Calculated properties

a free-standing (10-10) film of 6 cation layers cut from wurtzite (P63mc) GaN, 2×1 cell, bare, doped with 1 Y for Ga per 33 Å² cell, dopants in the second cation layer by PBEsol on r²SCAN+rVV10 geometries (remark: not checked against measurements) => solution energy (taking up rock-salt YN and giving off wurtzite GaN) 1.185 eV per Y, Δ(E_vac,near − E_vac,far) on doping (faces near to and far from the dopants) -0.50 eV
free-standing (101) slab of tetragonal (P42/nmc) Hf0.5Zr0.5O2 with 6 cation layers, indexed on a 3.6 × 3.6 × 5.2 Å cell, Hf and Zr in alternate planes, with 2 H2O taken up on each face, doped with 2 Y for Hf and 1 O vacancy per 45 Å² cell, dopants in the second cation layer at the face with the higher vacuum level before doping by r²SCAN on r²SCAN+rVV10 geometries (remark: not checked against measurements) => E_sol vs. Y2O3 (bixbyite, consumed) and HfO2 (monoclinic, released) -0.353 eV per Y